At the r2SCAN level, Mg₂ScAg (P4/mmm) (remark: doubtful: the cell and its end members may not have kept one structure) shows an enthalpy of mixing ΔH_mix from the Pm3̄m end members MgSc and MgAg of 28.55 meV per atom. According to r2SCAN, Mg₄SnGeO₈ (P3m1) has an enthalpy of formation of -2.39 eV per atom. At the optB88-vdW level, Bi₂In₂STe₅ (R3m) (remark: doubtful: it includes the strain energy of another functional's geometry) shows an enthalpy of formation of -0.26 eV per atom. At the PBEsol level, SrCoO₆Br (P312) (+0.5% uniaxial strain along [0001]) (remark: without LO-TO splitting) shows a highest optical phonon frequency at Γ of 692 cm^-1. According to r2SCAN, InGaTe₂ (I4/mcm) (remark: doubtful: this method may have relaxed the cell to another structure than the given one) has an atomic volume of 31.4 Å³/atom. At the r2SCAN level, NiPdAg₂O₄ (P2/m) (-1% biaxial strain in the (001) plane) (remark: without LO-TO splitting) shows a highest optical phonon frequency at Γ of 645 cm^-1. At the BEEF-vdW level, Mo₆PtAg (Pm3̄) shows an average DOS within approximately ±0.2 eV of the Fermi level of 0.960 states/eV per atom. At the SevenNet-l3i5 (machine-learned potential) level, Ba2MoZnN (P4/mmm) shows a bulk modulus K of 56 GPa. According to Stillinger-Weber (force field), CdZn3Hg2S5Se (Cm) (+3.6% biaxial strain in the (001) plane) has a lowest ω_opt(Γ) (< 0 if imaginary) of 50.35 cm^-1. According to HSE06, MgTiGa₂ (P4/mmm) (+1.6% uniaxial strain along [001], other dimensions held) has an average DOS within approximately ±0.2 eV of the Fermi level of 0.282 states/eV per atom, an average Fermi velocity of 6.837 10⁵ m/s, an energy relative to the unstrained structure of 2.241 meV per atom and an axial stress under uniaxial loading (tensile positive) of 2.710 GPa. According to PBEsol, ZrSn3O8 (Immm) has an isotropic aggregate VS of 3.711 km s⁻¹ and a ΘD (elastic) of 533.4 K. At the HSE06 level, Mg₂AsN₃ (Cmc2₁) shows a theoretical band-gap energy of 4.10 eV.